DFT results

Zn segregant at the Ta-terminated Mo(110)/WC-type TaN(0001) coincidence interface, lowest-energy site, one solute atom per 1.05 nm², 15:14 surface unit cell match, twist angle 0.4°, TaN strain 1.4% and -0.7% by r2SCAN (remark: an idealized interface, with no sites tried inside the TaN) → shortest Zn-Mo distance from the solute 2.70 Å, shortest Zn-Ta distance from the solute 2.74 Å, Bader charge of the Zn solute -0.26 e, Voronoi volume of the Zn solute 16.3 Å³